Calculated properties

We ran LDA on Pb₂SbTaO₆ [P4/mmm] and found that its N(E) within ~0.2 eV of EF is 0.199 states/eV per atom. When SrCu₂N₂ [P2/m] ((010) biaxial strain, ε = -0.75%) is calculated with PBEsol, the N(E) within ~0.2 eV of EF is 0.706 states/eV per atom, the strain-induced change in total energy is 1.063 meV atom⁻¹ and the mean in-plane stress (negative in compression) is -1.478 GPa. We ran PBE on In3P2As [I-4m2] and found that its lattice parameter a is 4.270 angstrom, its lattice parameter c is 18.08 angstrom, its mass density is 4.850 g/cm³ and its average nearest-neighbor distance is 2.603 angstrom. We ran r2SCAN on SnSi₁₁ [P3m1] ((0001) biaxial strain, ε = -2.25%) and found that its lattice parameter a is 3.803 angstrom, its lattice parameter c is 19.53 angstrom, its mass density is 2.904 g/cm³, its average nearest-neighbor distance is 2.348 angstrom, its min. Si–1NN distance is 2.334 angstrom and its distance from silicon to the furthest atom in its first coordination sphere is 2.582 angstrom. We ran PBE+D3 on Ge₂N₂O [Imm2] and found that its calculated bandgap is 2.59 eV. When Sc₅In₂N₇ [I4/mmm] (3 GPa) is calculated with PET-OMat-S (machine-learned potential), the volume per atom is 11.8 A^3/atom. We ran PBE+D3(BJ) on indium(II) telluride (InTe) [P6₃/mmc] and found that its GH is 13.56 GPa, its Young's modulus (Voigt–Reuss–Hill average) is 34.22 GPa, its single-crystal elastic constant C11 is 52.12 GPa, its single-crystal elastic constant C12 is 16.87 GPa and its single-crystal elastic constant C13 is 11.01 GPa. When MoSeTe [R3m] ((0001) biaxial strain, ε = -2.4%) is calculated with LDA, the strain-induced change in total energy is 15.80 meV atom⁻¹ and the mean in-plane stress (negative in compression) is -4.956 GPa.